Calculated properties

- NiFeO(AsO4) [C2/c], double counting: following, kelvin: 600: PBEsol+DMFT at 600 K, paramagnetic computed paramagnetic-phase band gap from dynamical mean-field theory 3.2 eV, largest dynamically screened local magnetic moment along a single axis in the paramagnetic phase (DMFT) 4.7 μB, largest DMFT instantaneous on-site magnetic moment (z component) 4.75 μB
- cesium dicyanamide [P1]: PBEsol D_calc 3.10 g/cc
- AlVO4 [Cmcm]: r2SCAN atomic volume 10.8 Å3/atom
- Tl2CrTiCl6 [C2/m]: r2SCAN largest site-resolved magnetic moment 3.52 μB, μ_0M_s 0.27 T
- Ir4ZnB3 [Amm2]: PBE E_f -0.26 eV/atom
- BaAc2Si2O8 [R-3m]: r2SCAN atomic volume 14.0 Å3/atom
- CaPdIn2 [Cmcm]: r2SCAN D_calc 6.87 g/cc, energy relative to competing phases -52 meV/atom, atomization energy per atom 3.46 eV/atom, DOS at E_F 0.39 per eV per atom
- Rb2LiCeF6 [Fm-3m]: r2SCAN+U D_calc 4.33 g/cc, energy relative to competing phases 63 meV/atom
- CuMn2O5 [P-1]: r2SCAN+U largest site-resolved magnetic moment 2.58 μB, μ_0M_s 0.72 T, magnetic energy difference ΔE = E_other − E_FM (lowest-energy other order) 10 meV per magnetic atom
- Li4NiN2 [Immm]: r2SCAN computed smallest valence-to-conduction band separation at the same k-point 1.33 eV
- ScRh3B [P4/m]: r2SCAN (remark: the magnetic order is undecided) largest site-resolved magnetic moment 1.96 μB, μ_0M_s 0.13 T, spin polarization ratio at the Fermi energy (absolute value) 14 %
- NaScSn [Pnma]: PBE atomic volume 27.9 Å3/atom
- Sc3Pt4In [R-3m]: r2SCAN D_calc 12.09 g/cc, atomization energy per atom 5.83 eV/atom, DOS at E_F 0.49 per eV per atom
- KOH [Cmc21]: r2SCAN+rVV10 D_calc 2.35 g/cc, energy relative to competing phases -185 meV/atom, atomization energy per atom 3.52 eV/atom; vs experiment: KOH (P21/m): cohesive energy = 980.82 kJ/mol (298 K); KOH (α, P21/m): density = 2.12 g/cm³ (298 K)
- TaBO4 [I41/amd]: r2SCAN D_calc 8.00 g/cc, energy relative to competing phases -64 meV/atom; vs experiment: density = 7.86 g/cm³ (behierite)
- LaAgPb [F-43m]: PBE atomic volume 29.8 Å3/atom
- SrNi3O6 [P-31m]: r2SCAN+rVV10 largest site-resolved magnetic moment 1.55 μB, μ_0M_s 0.00 T, magnetic energy difference ΔE = E_other − E_FM (lowest-energy other order) -6 meV per magnetic atom
- sodium cobalt phosphate [P2_1]: PBE computed smallest valence-to-conduction band separation at the same k-point 1.10 eV
- ThFe2P2 [P4/nmm], no spin: r2SCAN E_f -0.76 eV/atom
- Li2CuVS4 [P-42m]: r2SCAN+rVV10 E_f -1.03 eV/atom
- K2Pb2Te3 [I2_13]: r2SCAN+rVV10 magnetization M 0.00 μB per atom
- KCdP [P4/nmm]: r2SCAN magnetization M 0.00 μB per atom
- BaThO3 [Imma]: r2SCAN bulk modulus B 117 GPa
- La3Cr2N6 [I4/mmm], compare: mixture: BEEF-vdW against the same mixture BEEF-vdW energy relative to the mixture of competing phases 69 meV/atom
- NiV2F12 [R-3]: r2SCAN+U (remark: the magnetic order is undecided) magnetization M 0.00 μB per atom
- KMnH3 [Cmcm]: r2SCAN D_calc 1.90 g/cc, energy relative to competing phases 45 meV/atom, atomization energy per atom 2.37 eV/atom
- tetragonal CsAuCl3 perovskite [I4/mmm]: HSE06 computed smallest valence-to-conduction band separation at the same k-point 1.03 eV
- copper hydroxyfluoride [P2_1]: r2SCAN+rVV10 magnetization M 0.00 μB per atom
- Rb2LiAlF6 [R3]: HSE06 computed smallest valence-to-conduction band separation at the same k-point 8.48 eV
- RbTh2Se6 [Immm]: r2SCAN bulk modulus B 40 GPa
- Tl2CdSc2Te5 [P3m1]: HSE06 E_f -0.96 eV/atom
- La2CdAl3 [P6/mmm]: r2SCAN E_f -0.46 eV/atom